[DFT-PBEsol] Ti4AlC2O in Amm2: computed band gap = 0.0 eV